rhombohedral Ga2In2N3As (R3m), (11-20) slab, 5.3 Å thick film | hybrid DFT (HSE06) | calculated E_gap 0.99 eV
monoclinic Al2Zn2Au5 (C2/m), (001) slab, 20.7 Å thick film | HSE12s | density of states within about 0.2 eV of the Fermi energy 0.211 states/eV per atom
monoclinic TiZr2Te6 (C2/m) | rVV10 | formation enthalpy -0.77 eV/atom
NiRh2Cs2S4, (110) thin film, ~8 Å thick, indexed on the ordered crystal's axes, outermost S replaced by Se | DFT (r2SCAN) | magnetization M 0.18 μB/atom
rhombohedral WZr3HfC5 (R3m), tantalum incorporated on the hafnium sublattice (TaHf), 1 of 4 replaced | hybrid DFT (HSE06) (remark: doubtful: the cells may differ in a second way, such as a distortion that only some of them made, so their differences needn't come from the stated change) | density of states within about 0.4 eV of the Fermi energy 0.138 states/eV per atom
orthorhombic Sr2Li2AsP (Pmc2_1) | B3LYP (remark: doubtful: it includes the strain energy of another functional's geometry) | alloy formation enthalpy from the Pnma parent compounds LiSrAs and LiSrP 2.990 meV atom⁻¹
Pt2Al, (100) film, about 11 Å thick, with Pd for the outermost Pt | HISS | WF 4.40 eV
Mg3Ru2PtSn3 (P-62m) | DFT (r2SCAN) (remark: doubtful) | density of states within about 0.2 eV of the Fermi energy 0.461 states/eV per atom
orthorhombic MnCa2Se3 (Cmcm), copper incorporated on the manganese sublattice (CuMn), 1 of 6 replaced | DFT (PBEsol) | total spin moment ms of the cell 24 μB | highest spin magnetic moment among all atomic sites 3.985 μB
CdGePAs (Cc), (010) surface, 4.1 Å film | DFT (LDA) (remark: doubtful: it includes the strain energy of another functional's geometry) | specific surface energy 0.62 J/m2
tetragonal GaNi4Fe3 (I4/mmm) | DFT (PBEsol) | density of states within about 0.4 eV of the Fermi energy 0.837 states/eV per atom | spin polarization near EF -43.33 % | highest spin magnetic moment among all atomic sites 2.523 μB
monoclinic SnSi2Ge3 (P2_1), neutral tin-on-silicon antisite (SnSi) (site 2 of 2), 24-atom supercell, referenced to the pure elements | DFT (r2SCAN) | defect formation energy 0.23 eV
Pd3Au2AgSn6 (C2/m), Cd substituting for Sn (next to 2 Ag, 1 Au and 3 Pd), 1 in 18 | DFT (r2SCAN) | density of states within about 0.4 eV of the Fermi energy 0.348 states/eV per atom
KNaMnH6 (F-43m) | DFT (LDA) (remark: doubtful: the cell and its end members may not have kept one structure) | alloy formation enthalpy from the Fm-3m parent compounds K2MnH6 and Na2MnH6 15.34 meV atom⁻¹
cubic CoTaSi (F-43m), hafnium incorporated on the tantalum sublattice (HfTa), 1 of 8 replaced | PET-OMat-S (machine-learned potential) | substitution energy -0.33 eV
tetragonal Bi2Ag2Ba (P4/nmm), (100) slab, 7.4 Å thick film | hybrid DFT (HSE06) | density of states within about 0.2 eV of the Fermi energy 0.388 states/eV per atom
orthorhombic Sn4Cu3MgCa2 (C222), lithium incorporated on the calcium sublattice (LiCa), 1 of 6 replaced | HSE03 (remark: doubtful: this method may have relaxed the cell to another structure than the given one) | density of states within about 0.4 eV of the Fermi energy 0.313 states/eV per atom
Li2O (Pnma), Ni substituting for Li (3-fold site), 1 in 32 | r2SCAN+rVV10 | substitution energy 3.64 eV
Ni2W, (110) thin film, ≈11-Å-thick layer, film plane {111} in the underlying cubic frame, outermost Ni exchanged for Fe | hybrid DFT (HSE06) | magnetization M 0.59 μB/atom
Zr2S3 (R-3), neutral H interstitial, 40-atom cell, Zr-rich | hybrid DFT (HSE06) (remark: doubtful: it includes the strain energy of another functional's geometry) | defect formation energy 0.44 eV
Pd2P (Cmc21) | DFT (LDA) (remark: doubtful: it includes the strain energy of another functional's geometry) | formation enthalpy -0.47 eV/atom
tetragonal Nb2BaLiO6 (P4/mmm) | PBEsol+DMFT | largest paramagnetic-state d-shell local moment at long times 0.111 μB | largest instantaneous d-shell magnetic moment 1.423 μB | quasiparticle mass enhancement 1.137
tetragonal Mg3BN3 (P4/mmm), neutral missing magnesium atom (VMg) (5-fold site), supercell of 56 atoms | EV93 | total spin moment ms of the cell 1.996 μB | highest spin magnetic moment among all atomic sites 0.297 μB
ScHf2Ga9 (P4/mmm), neutral Sc interstitial, 48-atom cell | HISS | density of states within about 0.4 eV of the Fermi energy 0.291 states/eV per atom
Ca4Mg4Si3Ge (I4mm) | DFT (LDA) (remark: doubtful: it includes the strain energy of another functional's geometry) | alloy formation enthalpy from the P4/nmm parent compounds CaMgGe and CaMgSi 0.038 meV atom⁻¹
monoclinic Al6PAs5 (C2), neutral missing arsenic atom (VAs) (site 3 of 3), supercell of 48 atoms | DD-r2SCANH | calculated energy of the lowest unoccupied state relative to the highest occupied state 0.931 eV | total spin moment ms of the cell 1 μB | highest spin magnetic moment among all atomic sites 0.068 μB
SnSi4C2Ge3 (Imm2) | PET-MAD-S 1.6 (machine-learned potential) | K0 106 GPa
PbCd2Hg2Se5 (P1), neutral Hg-on-Se antisite (next to 3 Cd and 1 Hg), 30-atom cell | evGW0@r2SCAN (remark: doubtful: the k-mesh, or the interpolation on it, may be too coarse) | calculated widest DOS gap near the Fermi level EF 1.629 eV | calculated energy of the lowest unoccupied state relative to the highest occupied state 1.629 eV
rhombohedral IrSr6Ba8 (R-3) | r2SCAN+D3(BJ)-ATM | formation enthalpy -0.06 eV/atom
rhombohedral KClF2 (R-3m), (11-20) slab, 6.5 Å thick film | HSEsol | ionization potential (IP) 7.28 eV
monoclinic Cd2Pb4TeSSe4 (C2) | MS-PBEl | mean atomic volume 28.0 A^3/atom
tetragonal Ni2HfSi2 (P4/nmm), neutral missing nickel atom (VNi) (5-fold site), 40-atom supercell, referenced to the pure elements | MACE-MPA-0 (machine-learned potential) | defect formation energy 1.46 eV